First-principles data

PBEsol run on AuBa₂ (I4/mcm, #140) (remark: without LO-TO splitting) finished: ω_max(Γ) = 90 cm^-1
MACE-MPA-0 (machine-learned potential) run on InRbP (C2/m, #12) (remark: without LO-TO splitting) finished: ω_max(Γ) = 242 cm^-1
EAM (force field) run on Co₄WTa (P3̄m1, #164) (remark: without LO-TO splitting) finished: ω_max(Γ) = 414 cm^-1
PBEsol run on Ca4Mg3 (R-3) (remark: without LO-TO splitting) finished: ω_max(Γ) = 206 cm^-1
PBEsol run on In3Al2P2As3 (Imm2) (remark: without LO-TO splitting) finished: ω_max(Γ) = 390 cm^-1
PBEsol run on GaSc₄GeC₂ (P6̄m2, #187) (remark: without LO-TO splitting) finished: ω_max(Γ) = 567 cm^-1
PET-MAD-S 1.6 (machine-learned potential) run on Ga₂Au₃Pd₃ (P6̄2m, #189) (remark: without LO-TO splitting) finished: ω_max(Γ) = 194 cm^-1
PET-OMat-S (machine-learned potential) run on Hf2Ni4ZnAl (P-3m1) (remark: without LO-TO splitting) finished: ω_max(Γ) = 356 cm^-1
PBEsol run on Sc4HfRu (P4/mmm) (remark: without LO-TO splitting) finished: ω_max(Γ) = 289 cm^-1
PBEsol run on Ca2RuSi2 (C2/m) (remark: without LO-TO splitting) finished: ω_max(Γ) = 364 cm^-1
PBEsol run on Cu2MnSiS4 (I-42m) (remark: without LO-TO splitting) finished: ω_max(Γ) = 488 cm^-1
SevenNet-l3i5 (machine-learned potential) run on SnNiCuAg (Ama2, #40) (remark: without LO-TO splitting) finished: ω_max(Γ) = 218 cm^-1